According to DFT (PBEsol), GdRh3B (gadolinium rhodium boride) (space group Pm-3m) (uniaxial strain ε = -3.6% along [001]) has a density of states within about 0.2 eV of the Fermi level of 0.678 states/eV per atom, a spin polarisation near the Fermi level of 0.28 %, a largest spin moment on one atom of 6.804 μB, an energy relative to the unstrained cell of 19.99 meV/atom and a uniaxial stress, positive in tension of -12.56 GPa.
According to r2SCAN meta-GGA, Nb2VN3 (niobium vanadium nitride) (space group Immm) (at 4.5 GPa) has a density of states within about 0.2 eV of the Fermi level of 0.388 states/eV per atom, a spin polarisation near the Fermi level of 22.61 % and a largest spin moment on one atom of 1.844 μB.
According to DFT-LDA, SnPtSSe3 (space group P3m1) has a density of states within about 0.2 eV of the Fermi level of 0.098 states/eV per atom.
According to revPBE, a free-standing 2D crystal of ordered Zr0.5Ti0.5SbBr (remark: doubtful) has a density of states within about 0.2 eV of the Fermi level of 0.666 states/eV per atom.
According to AM05, ordered HfW0.5Mo0.5N2 (space group C2/m) (at 4.5 GPa) has a density of states within about 0.2 eV of the Fermi level of 0.242 states/eV per atom.
According to DFT (PBE), BrCu2Sb (space group P3m1) has a density of states within about 0.2 eV of the Fermi level of 0.285 states/eV per atom.
According to DFT (PBEsol), CGe3 (space group P-4m2) ((110) in-plane biaxial strain of +2.4%, no out-of-plane cell relaxation) has a density of states within about 0.2 eV of the Fermi level of 0.101 states/eV per atom and a mean in-plane stress, positive in tension of 5.158 GPa.
According to DFT (PBEsol), ordered Ti2In0.5Al0.5C (space group P-6m2) (ε_biax = +3% in the (0001) plane) has a density of states within about 0.2 eV of the Fermi level of 0.325 states/eV per atom, an energy relative to the unstrained cell of 26.06 meV/atom and a mean in-plane stress, positive in tension of 9.422 GPa.
At the r2SCAN meta-GGA level, MoAl3 intermetallic (space group I4/mmm) shows a density of states within about 0.2 eV of the Fermi level of 0.665 states/eV per atom and a mean Fermi velocity of 3.654 10⁵ m/s.
According to DFT (PBE), FePtNi2 (space group Pmmm) has a density of states within about 0.2 eV of the Fermi level of 1.069 states/eV per atom, a mean Fermi velocity of 2.598 10⁵ m/s, a spin polarisation near the Fermi level of -60.56 % and a largest spin moment on one atom of 2.906 μB.
At the AM05 level, TiN (titanium nitride) shows a density of states within about 0.2 eV of the Fermi level of 0.389 states/eV per atom and a mean Fermi velocity of 7.534 10⁵ m/s.
At the DFT (PBEsol) level, LaFe2BiO6 (lanthanum iron bismuth oxide) (space group R32) shows a density of states within about 0.2 eV of the Fermi level of 0.568 states/eV per atom, a spin polarisation near the Fermi level of -66.14 % and a largest spin moment on one atom of 2.659 μB.
According to r2SCAN meta-GGA, HgSeSnTe (space group P4/mmm) has a density of states within about 0.2 eV of the Fermi level of 0.318 states/eV per atom and a mean Fermi velocity of 7.601 10⁵ m/s.
At the DFT (PBEsol) level, V2SeS (space group C2/m) (-2.25% uniaxial strain along [010]) shows a density of states within about 0.2 eV of the Fermi level of 0.988 states/eV per atom, an energy relative to the unstrained cell of 3.979 meV/atom and a uniaxial stress, positive in tension of -3.897 GPa.
According to WC, LaCu2In (space group Fm-3m) has a density of states within about 0.2 eV of the Fermi level of 0.383 states/eV per atom and a mean Fermi velocity of 5.401 10⁵ m/s.
At the r2SCAN meta-GGA level, ZrN (zirconium nitride) (space group P6_3/mmc) (using the NbN cell parameters) shows a density of states within about 0.2 eV of the Fermi level of 0.338 states/eV per atom and a mean Fermi velocity of 6.158 10⁵ m/s.